| Crystal | Symmetry | Case | Functional | Remark | Result |
|---|---|---|---|---|---|
| GdYP₂ | R3̄m | +2.4% biaxial strain in the (0001) plane | PBEsol+U | - | density of states within about 0.2 eV of the Fermi energy 0.121 states/eV per atom; spin polarization near the Fermi level 8.78 %; max. atomic spin moment m_s 7.037 μ_B |
| Mo2S3 | P21/m | +1.5% uniaxial strain along [010], other dimensions held | mBEEF | - | density of states within about 0.2 eV of the Fermi energy 0.408 states/eV per atom |
| W2Ni | I4/mcm | - | mBEEF | - | density of states within about 0.2 eV of the Fermi energy 1.004 states/eV per atom |
| ordered HgS₀.₆Se₀.₂Te₀.₂ | R3m | on the lattice of Pb5S3SeTe | GGA-PBEsol | doubtful | density of states within about 0.2 eV of the Fermi energy 0.136 states/eV per atom |
| Zr₄Ti₂VBi | Amm2 | - | SOGGA11 | - | density of states within about 0.2 eV of the Fermi energy 1.293 states/eV per atom |
| Au₄In | Imma | - | PBEsol+SOC | - | density of states within about 0.2 eV of the Fermi energy 0.320 states/eV per atom |
| Nb6MnMg | Pm-3 | - | DFT-LDA | doubtful | density of states within about 0.2 eV of the Fermi energy 0.767 states/eV per atom |
| Pt₂B | P6₃/mmc | - | LDA+SOC | - | density of states within about 0.2 eV of the Fermi energy 0.564 states/eV per atom |
| Nb2MoSi2 | P4/mbm | - | DFT-LDA | - | density of states within about 0.2 eV of the Fermi energy 0.625 states/eV per atom |
| Ni2B | I4/mcm | - | LDA (VWN) | - | density of states within about 0.2 eV of the Fermi energy 0.611 states/eV per atom |
| HfTi₂Te₆ | P3̄1m | +2.4% biaxial strain in the (0001) plane | optB88-vdW | doubtful: the average over energy may be far from the value at the Fermi level itself, and can even change the other way | density of states within about 0.2 eV of the Fermi energy 0.504 states/eV per atom |
| Hf₂V₃Os | R3̄m | - | DFT-LDA | doubtful: the average over energy may be far from the value at the Fermi level itself, and can even change the other way | density of states within about 0.2 eV of the Fermi energy 0.932 states/eV per atom |
| ordered Mg₀.₂₅Cd₀.₂₅Zn₀.₅Te | I4̄m2 | - | TPSS | - | density of states within about 0.2 eV of the Fermi energy 0.446 states/eV per atom |
| La3Zn2Ga2 | C2/m | - | r²SCAN | - | density of states within about 0.2 eV of the Fermi energy 0.628 states/eV per atom |
| Zr₄MoIr₃ | I4/mmm | - | HSE | - | density of states within about 0.2 eV of the Fermi energy 0.305 states/eV per atom |
| ordered TiSi₀.₇₅Ge₀.₂₅ | P2/m | - | WC | - | density of states within about 0.2 eV of the Fermi energy 0.537 states/eV per atom |
| ordered Hf₀.₅Zr₀.₅IrCoIn | P4̄m2 | -0.8% biaxial strain in the (001) plane | DFT-LDA | - | density of states within about 0.2 eV of the Fermi energy 0.616 states/eV per atom; spin polarization near the Fermi level 3.46 %; max. atomic spin moment m_s 0.701 μ_B; magnetocrystalline anisotropy per atom (positive favours an easy axis over an easy plane) -0.041 meV/atom; magnetocrystalline anisotropy energy density (positive for an easy axis) -0.428 MJ/m³; m_L (most magnetic element) 0.020 μ_B |
| Ta₆WSi | Pm3̄ | - | r²SCAN+rVV10 | - | density of states within about 0.2 eV of the Fermi energy 0.717 states/eV per atom |
| HfSnS₂Te₂ | P3̄m1 | +2% biaxial strain in the (0001) plane | r²SCAN+D3(BJ) | - | density of states within about 0.2 eV of the Fermi energy 0.153 states/eV per atom; mean biaxial stress (tension positive) 2.144 GPa |
| PdInSn | P4mm | at 4 GPa | r²SCAN | - | density of states within about 0.2 eV of the Fermi energy 0.381 states/eV per atom |
| AgCu₇ | P6̄m2 | - | r²SCAN+rVV10 | - | density of states within about 0.2 eV of the Fermi energy 0.297 states/eV per atom |
| PdNiPtSi₂ | Pmc2₁ | +1.2% biaxial strain in the (100) plane | r²SCAN | - | density of states within about 0.2 eV of the Fermi energy 0.154 states/eV per atom; strain energy E_s 1.921 meV/atom; mean biaxial stress (tension positive) 1.983 GPa |
| VPt₈ | I4/mmm | - | PBEsol+SOC | - | density of states within about 0.2 eV of the Fermi energy 1.064 states/eV per atom |
| Bi₂FeAlO₆ | P4/mmm | - | WC | - | density of states within about 0.2 eV of the Fermi energy 0.364 states/eV per atom; spin polarization near the Fermi level -62.38 %; max. atomic spin moment m_s 3.493 μ_B |